KPdCrF6 (space group F-43m, No. 216) was studied in HSE, where its computed bandgap energy equals 3.6 eV.
Sr2ClF3 (space group P-3m1, No. 164) was studied in DD-r2SCANH with spin-orbit coupling, where its computed bandgap energy equals 9.7 eV.
Li4VO4F (space group P21) was studied in DD-r2SCANH, where its computed bandgap energy equals 8.0 eV.
Within GGA-PBE, LiLuS2 (space group R-3m) is found to have a ΔE_f of -1.8 eV/atom.
Measurements on K2MnF4 (I4/mmm) find a density of 3 g/cm³ (K2NiF4 type, pycnometry). potassium tetrafluoromanganate(II) (K2MnF4) (space group I4/mmm, No. 139) was studied in HSE, where its computed smallest direct gap equals 4.89 eV and its ρ_calc equals 2.97 g/cm³.
Cs2V2HF5 (space group Cmcm) was studied in r2SCAN+U, where its ρ_calc equals 4.66 g/cm³ and its energy relative to competing phases equals 12 meV/atom.
Within r²SCAN, TiMnSn (space group Cmmm, No. 65) is found to have a ρ_calc of 6.90 g/cm³, an energy of cohesion of 3.95 eV/atom and an electronic density of states at the Fermi level N(E_F) of 0.507 per eV per atom.
pyrite copper disulfide was studied in r2SCAN+rVV10, where its ΔE_f equals -0.2 eV/atom.
LaLuAl2O6 (space group R32, No. 155) was studied in HSE, where its computed bandgap energy equals 6.6 eV.
Na2SnSe2 (space group P-3m1, No. 164) was studied in HSE, where its computed smallest direct gap equals 1.87 eV, its ρ_calc equals 4.02 g/cm³ and its energy relative to competing phases equals 124 meV/atom.
Li2Pt2S5 (space group C2/m, No. 12) was studied in r2SCAN+rVV10, where its V/N equals 18 Å³ per atom.
V3Mn (space group Pm-3n) was studied in r²SCAN, where its ΔE_f equals -0.1 eV/atom.